Simulation summary

WC gives Al₅CoTi (P4/mmm) an average DOS within approximately ±0.2 eV of the Fermi level of 0.397 states/eV per atom.

DFT (PBEsol) predicts that InKSi (P6̄m2) (on the lattice of KGaSi) has an average DOS within approximately ±0.2 eV of the Fermi level of 0.205 states/eV per atom and a mean magnitude of the group velocity on the Fermi surface of 3.702 10⁵ m/s.

PBEsol+SOC predicts that V4CN3 (Pmm2) has an average DOS within approximately ±0.2 eV of the Fermi level of 0.592 states/eV per atom.

DFT (r2SCAN) gives HfSn₂ (Cmcm) an average DOS within approximately ±0.2 eV of the Fermi level of 0.322 states/eV per atom.

MS-B86bl predicts that Al₃NiTi₂ (R3̄m) has an average DOS within approximately ±0.2 eV of the Fermi level of 0.955 states/eV per atom.

HISS predicts that Sr2CdIn3 (Cm) has an average DOS within approximately ±0.2 eV of the Fermi level of 0.289 states/eV per atom.

hybrid DFT (HSE06) gives CaCu₂Pb₂Sc (P3̄m1) (+0.5% biaxial strain in the (0001) plane) an average DOS within approximately ±0.2 eV of the Fermi level of 0.344 states/eV per atom and a mean in-plane stress (negative in compression) of 0.748 GPa.

r2SCAN+rVV10 gives InRh₃ (I4/mmm) (on the lattice of Pd3In) an average DOS within approximately ±0.2 eV of the Fermi level of 1.024 states/eV per atom and a mean magnitude of the group velocity on the Fermi surface of 1.808 10⁵ m/s.

BEEF-vdW predicts that AgCuAu2 (Pmm2) has an average DOS within approximately ±0.2 eV of the Fermi level of 0.315 states/eV per atom and a mean magnitude of the group velocity on the Fermi surface of 10.65 10⁵ m/s.

WC gives BaCaN₄ (C2) (-3% biaxial strain in the (001) plane) an average DOS within approximately ±0.2 eV of the Fermi level of 0.459 states/eV per atom, a strain energy of 8.294 meV/atom and a mean in-plane stress (negative in compression) of -2.960 GPa.

DFT (PBEsol) gives BaGeRhSr (R3m) an average DOS within approximately ±0.2 eV of the Fermi level of 1.082 states/eV per atom, a mean magnitude of the group velocity on the Fermi surface of 1.962 10⁵ m/s, an arithmetic mean of the Voigt and Reuss shear moduli of 8.11 GPa, a Young's modulus (Voigt–Reuss–Hill average) of 21.82 GPa, a single-crystal elastic constant C11 of 63.40 GPa and a single-crystal elastic constant C12 of 34.58 GPa.

DFT (LDA) predicts that NiSiTa (P6̄m2) has an average DOS within approximately ±0.2 eV of the Fermi level of 0.503 states/eV per atom and a mean magnitude of the group velocity on the Fermi surface of 2.620 10⁵ m/s.

optB86b-vdW predicts that Al₅PtTi (P4/mmm) has an average DOS within approximately ±0.2 eV of the Fermi level of 0.494 states/eV per atom.

r2SCAN-L predicts that CaNi2Si (P63/mmc) has an average DOS within approximately ±0.2 eV of the Fermi level of 0.564 states/eV per atom.

rev-vdW-DF2 predicts that GeSc2STe3 (R3m) has an average DOS within approximately ±0.2 eV of the Fermi level of 0.248 states/eV per atom.

DFT (PBEsol) predicts that BiCoS (Pmn2₁) has an average DOS within approximately ±0.2 eV of the Fermi level of 0.468 states/eV per atom, an arithmetic mean of the Voigt and Reuss shear moduli of 63.49 GPa, a Young's modulus (Voigt–Reuss–Hill average) of 161.4 GPa, a Voigt-Reuss-Hill Poisson ratio ν_VRH of 0.271, a longitudinal sound velocity v_l (polycrystalline) of 4.632 km/s and a speed of sound (shear waves, polycrystal) of 2.595 km/s.

hybrid DFT (HSE06) gives Sc2AsTe (R3m) an average DOS within approximately ±0.2 eV of the Fermi level of 0.457 states/eV per atom and a mean magnitude of the group velocity on the Fermi surface of 4.112 10⁵ m/s.

WC gives GaNiRuZr (F4̄3m) an average DOS within approximately ±0.2 eV of the Fermi level of 0.718 states/eV per atom and a mean magnitude of the group velocity on the Fermi surface of 3.510 10⁵ m/s.

r2SCAN+D4 predicts that Ag₅Cu₃ (P4/mmm) (+1.5% uniaxial strain along [110]) has an average DOS within approximately ±0.2 eV of the Fermi level of 0.267 states/eV per atom, a strain energy of 0.661 meV/atom and a uniaxial stress (tension positive) of 1.123 GPa.

DFT (r2SCAN) gives AgPd₃Ta₂ (P4mm) an average DOS within approximately ±0.2 eV of the Fermi level of 0.533 states/eV per atom, a direction-averaged Drude plasma frequency of 3.091 eV, an in-plane Drude plasma frequency of 3.372 eV, a Drude plasma frequency for light polarized along c of 2.432 eV, a direction-averaged resistivity scaling figure of merit (ρ_0λ) of 21.16 10⁻¹⁶ Ω m² and a basal-plane resistivity scaling figure of merit (ρ_0λ) of 17.09 10⁻¹⁶ Ω m².

mBEEF gives NiPtTiZn (I4̄m2) an average DOS within approximately ±0.2 eV of the Fermi level of 0.371 states/eV per atom and a mean magnitude of the group velocity on the Fermi surface of 2.068 10⁵ m/s.

DFT (r2SCAN) predicts that Sc3Te2Se (P-3m1) (-1.5% uniaxial strain along [0001]) has an average DOS within approximately ±0.2 eV of the Fermi level of 0.736 states/eV per atom, a strain energy of 1.016 meV/atom and a uniaxial stress (tension positive) of -0.956 GPa.

r2SCAN+rVV10 predicts that Mo2NiAl3 (R-3m) has an average DOS within approximately ±0.2 eV of the Fermi level of 0.466 states/eV per atom.

r2SCAN-L predicts that Au₃BGa₂ (Pmm2) has an average DOS within approximately ±0.2 eV of the Fermi level of 0.342 states/eV per atom.

DFT (PBEsol) predicts that RhPb2 (Fm-3m) has an average DOS within approximately ±0.2 eV of the Fermi level of 0.502 states/eV per atom and a mean magnitude of the group velocity on the Fermi surface of 7.444 10⁵ m/s.

DFT (PBEsol) predicts that NiAs-type PtSn (+1.5% biaxial strain in the (0001) plane) has an average DOS within approximately ±0.2 eV of the Fermi level of 0.374 states/eV per atom, a mean magnitude of the group velocity on the Fermi surface of 9.737 10⁵ m/s, a strain energy of 7.533 meV/atom and a mean in-plane stress (negative in compression) of 3.767 GPa.

PBEsol+SOC predicts that PdTa (P4/nmm) (+3% biaxial strain in the (001) plane, other dimensions held) has an average DOS within approximately ±0.2 eV of the Fermi level of 0.625 states/eV per atom and a mean magnitude of the group velocity on the Fermi surface of 4.021 10⁵ m/s.

hybrid DFT (HSE06) predicts that WCo (Pmma) has an average DOS within approximately ±0.2 eV of the Fermi level of 0.627 states/eV per atom and a mean magnitude of the group velocity on the Fermi surface of 5.096 10⁵ m/s.

PBEsol+SOC predicts that Al₂RhTi (P4mm) has an average DOS within approximately ±0.2 eV of the Fermi level of 0.794 states/eV per atom and a mean magnitude of the group velocity on the Fermi surface of 2.239 10⁵ m/s.

DFT (r2SCAN) gives Ca2RhZn3 (R-3m) an average DOS within approximately ±0.2 eV of the Fermi level of 0.592 states/eV per atom, a direction-averaged Drude plasma frequency of 4.459 eV, an in-plane Drude plasma frequency of 4.854 eV, a Drude plasma frequency for light polarized along c of 3.538 eV, a direction-averaged resistivity scaling figure of merit (ρ_0λ) of 13.45 10⁻¹⁶ Ω m² and a basal-plane resistivity scaling figure of merit (ρ_0λ) of 11.65 10⁻¹⁶ Ω m².

SG4 predicts that CGeSi₆ (P3m1) (+1.5% biaxial strain in the (0001) plane) has an average DOS within approximately ±0.2 eV of the Fermi level of 0.111 states/eV per atom, a strain energy of 5.014 meV/atom and a mean in-plane stress (negative in compression) of 2.974 GPa.

optB88-vdW gives MgYSn2 (P4/mmm) (+1.5% shear strain between [001] and [110]) an average DOS within approximately ±0.2 eV of the Fermi level of 0.467 states/eV per atom, a mean magnitude of the group velocity on the Fermi surface of 7.266 10⁵ m/s, a strain energy of 0.356 meV/atom and a shear stress σ_s of 0.285 GPa.